r2SCAN+U run on Tutton's salt Tl2Co(SO4)2·6H2O finished: pressure coefficient of the band gap dE_g/dP = -28.3 meV/GPa, calculated volume deformation potential of the band gap aV = 0.78 eV, calculated volume deformation potential of the minimum direct band gap = 0.62 eV, normalized volume derivative of the magnetic moment, (V/M)(dM/dV) = -0.01, bulk modulus B = 27.7 GPa
r²SCAN run on Mn2NiAuN [P4/mmm] finished: magnitude of e²qQ/h at the Ni site = 5.46 MHz, maximum nickel nuclear quadrupole resonance (NQR) frequency = 2.73 MHz, electric field gradient Vzz at N = 0.98 ×10²¹ V/m², η of the EFG at N = 0.00, magnitude of e²qQ/h at the N site = 0.486 MHz, maximum nitrogen nuclear quadrupole resonance (NQR) frequency = 0.364 MHz
r²SCAN run on SrYPt2P2 [P-3m1] finished: N(EF) = 0.18 per eV per atom
r2SCAN+U run on Cu2NiMn3(PO4)6 [P1] finished: 3p orbital population per P atom (occupied states) = 1.0, occupied P 3p band centre relative to the VBM = -5.61 eV, 2p orbital population per O atom (occupied states) = 5.0, occupied O 2p band centre relative to the VBM = -3.48 eV
r2SCAN+rVV10 run on ErYO2Br2 [P4mm] finished: Er–O nearest-neighbor distance = 2.20 Å, Y–O nearest-neighbor distance = 2.22 Å, Er–Br nearest-neighbor distance = 3.14 Å, Y–Br nearest-neighbor distance = 3.14 Å
r²SCAN run on VRuAg2 [P4/nmm] finished: resistivity × MFP, worst axis = 23.5 ×10⁻¹⁶ Ω m²
r2SCAN+rVV10 run on CaTb2Te4 [P2/m] finished: me*[010] = 0.23 m₀, effective electron mass m*e (∥ [101]) = 0.28 m₀, effective electron mass m*e (∥ [10−1]) = 2.4 m₀
r²SCAN run on Na2TlGaF6 [R3] finished: valence-band separation Ev1 − Ev2 = 1.51 eV